First-principles data

compound, symmetry, case, measured, method, remark, result
YPt5Pd2, Pbam, -, -, r²SCAN, -, a-axis length 5.647 Å; unit-cell parameter b 11.48 Å; c lattice constant 4.000 Å
ordered BaSe0.5Te0.5, Pmmn, "(010) face, 10.2 Å slab", -, HSE, -, VBM depth below vacuum 4.62 eV
barium metatantalate (BaTa2O6), P4/mmm, "V_O^0 defect (4-fold site), 36-atom simulation cell", -, r²SCAN, -, average displacement of first-nearest-neighbor atoms away from the defect site 0.070 Å; largest displacement of a host atom 0.114 Å
TaCu2Al, P4mm, "Ta_Al^0 defect, relative to the pure elements, supercell of 32 atoms", -, GGA-PBEsol, -, ΔEf 1.00 eV
NbVMo3, Cmcm, -, -, HSE, -, calculated band-gap energy 0.00 eV
chromium(III) oxide chloride (CrOCl), Pmmn, "free-standing 2D crystal, thickness 1 layer", -, r²SCAN, -, electron affinity (EA) 4.93 eV
rubidium calcium trichloride (RbCaCl3), R3c, "(11-20) face, 7.5 Å slab", -, HSE, -, calculated minimum direct band gap 6.147 eV
Ga4Al2N5P, Cm, "V_N^0 defect (site 3 of 5), relative to the pure elements, supercell of 36 atoms", -, LDA, doubtful: it includes the strain energy of another functional's geometry, ΔEf 4.83 eV
periclase (magnesia), -, "Ag_Mg defect, 1 out of 16", "undoped MgO (NaCl type, Fm-3m): band gap 8.0 eV", B1WC, -, calculated maximum bandgap in the neighbourhood of the Fermi energy 3.598 eV; calculated ε(lowest unoccupied) − ε(highest occupied) 0.000 eV; M_tot per cell 1 μ_B; max. atomic spin moment ms 0.418 μ_B
ordered Hf3.5Zr0.5V3Fe3W2, R3m, -, -, r²SCAN, -, magnetic moment 0.35 μB/atom
Ba3SrO3, R3m, -, -, r²SCAN, -, ρ 4.270 g/cc; mean nearest-neighbour distance 2.486 Å; a-axis length 8.413 Å; c lattice constant 10.42 Å; average distance from Ba to its 3 nearest neighbors 2.565 Å; average distance from Sr to its 3 nearest neighbors 2.438 Å
FeCo5, Cmmm, "(010) face, 15.8 Å slab", -, HSE, -, work function Φ 4.19 eV